Computed values

At the ωB97X-D3(BJ) level, gaseous MgPh2⁻ (doublet, anion of: diphenylmagnesium) shows a Hirshfeld charge on the Mg atom of 0.10 e, a Hirshfeld charge on each phenyl ligand of -0.55 e, a Hirshfeld spin population on the Mg atom of 0.81 and a Hirshfeld spin population on each phenyl ligand of 0.10.